Simulation summary

1. baddeleyite-type hafnium oxide, In_Hf–V_O center, at the O site with 3 Hf neighbors (average distance 2.08 Å), spin moment 0 μB in the +1 charge state and 1 μB in the 0 charge state: DD-r²SCAN (remark: one charge is never the lowest (negative U); such barriers missed their lab check, and real ones can be far lower) electron capture barrier Eb (classical, CCD, initial charge state q = +1) 0.20 eV, nonradiative electron capture barrier in the Marcus approximation, charge state +1 before capture 0.14 eV